Simulation summary

cotunnite HfO2 (Pnma) (-2.25% biaxial strain in the (100) plane) was studied in r2SCAN meta-GGA, where its average in-plane normal stress (+ tensile, − compressive) equals -11.76 GPa.

GaAl₂P₃ (I-4m2) was studied in DFT-LDA, where its mean atomic volume equals 20.1 Å^3/atom.